[r²SCAN+rVV10] KVCl3 (P-1): formation energy = -2.01 eV atom⁻¹; vs expt.: KVCl3 (phase not stated): formation enthalpy -235.1 kcal/mol, or -2.039 eV/atom